First-principles data

r²SCAN run on MoNbTi2N2 (Imm2, orthorhombic), lattice fixed to that of Ti2VMoN2 finished: ρ(300 K) = 72.8 μΩ·cm
r²SCAN run on MoCu4 (I4/mmm) finished: ρ(300 K) = 7.8 μΩ·cm